* OH-terminated α-cristobalite SiO2(101), 4.9 single SiOH/nm², reaction O-Co(C5H5)* + NH3 → O-Co(NH2)* + CpH (co-reactant's ligand exchange; following O-H* + CoCp2 → O-Co(C5H5)* + CpH; the grafted Co is bonded to one O and one OH of the surface), 1.63 nm² slab cell: r²SCAN+rVV10 (remark: the reference surface isn't in its lowest form) Co-N distance at the transition state (a bond that the reaction forms) 1.95 Å, H-O distance at the transition state (a bond that the reaction forms) 1.78 Å, H-C distance at the transition state (a bond that the reaction forms) 1.23 Å, N-H distance at the transition state (a bond that the reaction breaks) 1.04 Å, O-H distance at the transition state (a bond that the reaction breaks) 1.62 Å, Co-C distance at the transition state (a bond that the reaction breaks, shortest of 5) 2.05 Å